Simulation summary

Compound	Space group	System	Theory	Remark	Result
WSe2	P63mc	-	HSE06+SOC	-	intrinsic Seebeck coefficient along the a axis at 900 K 15 μV/K
Y₂IrO₆	P2₁/c	193Ir Mössbauer parameters	r2SCAN	-	iridium quadrupole splitting Δ -1.28 mm/s; Ir-site Vzz -8.10 ×10²¹ V/m²; ηQ(Ir) 0.38
Cu3PSe3S	Cm	-	GW (G₀W₀@r2SCAN)	-	calculated lowest direct bandgap 1.10 eV; calculated SOC-corrected band gap 1.00 eV; calculated min. direct gap (incl. SOC) 1.08 eV
Mg₃MnPd₄	P4/mmm	-	r2SCAN	-	K/G 2.26
double perovskite strontium aluminum niobate	-	temperature: 600 K	r2SCAN	-	Λ_median of heat-carrying phonons 2.0 nm; v_median of heat-carrying phonons 3.6 km/s; median lifetime of heat-carrying phonons 0.52 ps
Sn₂TeSe	R3̄m	-	r2SCAN+rVV10	-	E_f -0.35 eV/atom
ammoniated mercury (Hg(NH₂)Cl)	Pmma	temperature: 300 K	r2SCAN+rVV10	-	b-direction phonon thermal conductivity kph 1.1 W m⁻¹ K⁻¹; κL along c 1.2 W m⁻¹ K⁻¹
Cs₂NpPu₂Se₆	C2/m	-	r2SCAN+rVV10 shifted to the HSE06 gap	-	refractive index n for 589 nm light polarised almost normal to the a–b plane 2.19; principal refractive index at 589 nm (4° from a) 3.60; refractive index at 589 nm for light polarized along b 3.72
La5PdTe2	Pbam	-	r2SCAN+rVV10	-	Pd-site Vzz 5.86 ×10²¹ V/m²; ηQ(Pd) 0.69; size of the Pd NMR quadrupolar coupling CQ 93.5 MHz; highest nuclear quadrupole resonance frequency of palladium 26.0 MHz; Te-site Vzz 2.71 ×10²¹ V/m²; ηQ(Te) 0.91
EuSc₂Se₄	Pnma	-	r2SCAN+U	-	AFM–PM transition temperature TN 7.5 K; molecular-field ordering temperature 14 K; Curie–Weiss temperature 7.6 K; spin-wave bandwidth 1.7 meV; maximum spin-wave velocity 0.25 km/s; minimum magnon velocity v_min 0.12 km/s
ferroelectric LiNbO3	R3c	As on Nb's site, in the growth that favours it most	r2SCAN with HSE06 band edges	-	formation energy at the VBM for charge state +4 -3.61 eV; formation energy at the VBM for charge state +3 -2.19 eV; formation energy at the VBM for charge state +2 -0.81 eV; formation energy at the VBM for charge state +1 0.18 eV; formation energy at the VBM for charge state 0 1.46 eV; formation energy at the VBM for charge state -1 5.38 eV
SiC	F-43m	Al migration by the vacancy mechanism, 3C, on Si's site, paired with a vacancy of Si, charge -1	r2SCAN	only the highest hops were relaxed with spin polarisation; At the saddle of hop 2, ⟨S²⟩ is above 1, so a quintet or higher spin is mixed in too; At the saddle of hop 2, a fresh start with opposite moments came out 0.06 eV below the relaxed run, with a largest force of 0.23 eV/Å	energy barrier for migration in at least the [0 1 0] direction 4.76 eV
Ru₂IrGa₄	I4/mmm	193Ir Mössbauer parameters	r2SCAN	-	iridium quadrupole splitting Δ 2.55 mm/s; Ir-site Vzz 16.6 ×10²¹ V/m²; ηQ(Ir) 0.00
CrCoNi₂	I4̄m2	-	r2SCAN+SOC	-	mL(Cr) with spins along the c direction 0.003 Bohr magnetons; mL(Cr) with spins along the a direction -0.001 Bohr magnetons
Sr₂ZnHfS₅	Cmc2₁	free holes	r2SCAN+SOC	-	300 K Seebeck coefficient when doped to 1e+21 carriers per cubic centimeter 48 μV/K
NaOsO₄	I4₁/a	-	r2SCAN	-	Os-site Vzz -9.67 ×10²¹ V/m²; ηQ(Os) 0.00